{"compound": "a-SiO₂ surface with OH coverage of 4.1 nm⁻²", "system": "etch step (*O)2SiF2 + HF(g) + MeOH(g) → (*O)SiF3 + *OH + CH3OH(g) (HF breaking the Si-O back bond, with MeOH as the proton's relay; once the site has reacted with 1 HF), Si site with initial bond lengths Si-F 1.57, 1.58 Å and Si-O 1.60, 1.61 Å, breaking the 1.61 Å bond, 1.45 nm² cell", "method": "transition-state theory on HSE06-D3(BJ)//r2SCAN+rVV10 with a CCSD(T) cluster correction", "remark": "r2SCAN+rVV10 missed its lab check on barriers; a higher saddle may lie on the way; one patch of a glass that a learned potential made; one site of one small amorphous model; the products lie above the transition state; the surface is metastable, as it has a lower form", "log10 of the rate constant of crossing the barrier in s⁻¹ (from the adsorbed state, 25 °C)": 1.2, "log10 of the rate constant of crossing the barrier in s⁻¹ (from the adsorbed state, 250 °C)": 5.7, "log10 of the rate constant of crossing the barrier in s⁻¹ (from the adsorbed state, 600 °C)": 8.0}
{"compound": "otherwise hydrogen-covered 4H-SiC(000-1)", "system": "reaction SiHCl(g) → SiHCl* (addition to dangling bonds; the Si atom bridges the two sites) at two neighbouring top atoms (bare C and bare C), surface cell area 0.98 nm²", "method": "transition-state theory on r2SCAN+rVV10", "remark": "this method missed its lab check on barriers; a spin crossing wasn't calculated; the saddle may be that of another motion", "log10 of the rate constant of crossing the barrier in s⁻¹ (from the adsorbed state, 1100 °C)": 12.0, "log10 of the rate constant of crossing the barrier in s⁻¹ (from the adsorbed state, 1350 °C)": 12.0, "log10 of the rate constant of crossing the barrier in s⁻¹ (from the adsorbed state, 1600 °C)": 12.0}